Computed values

1. inverse spinel SnZn2O4 in P4122, Ti incorporated on the Sn sublattice (TiSn): DD-RSH-CAM (remark: this charge state isn't settled) minimum Ti–O interatomic distance in charge state +2 1.86 Å, displacement of Ti from the lattice site in charge state +2 0.28 Å, minimum Ti–O interatomic distance in charge state 0 1.86 Å, displacement of Ti from the lattice site in charge state 0 0.08 Å
2. hafnon (HfSiO4), Ti interstitial (Ti_i): DFT-HSE06 minimum Ti–O interatomic distance in charge state +4 1.73 Å, minimum Ti–O interatomic distance in charge state +3 1.96 Å, minimum Ti–O interatomic distance in charge state +2 2.03 Å, minimum Ti–O interatomic distance in charge state +1 2.07 Å, minimum Ti–O interatomic distance in charge state -1 1.91 Å, minimum Ti–O interatomic distance in charge state -2 2.01 Å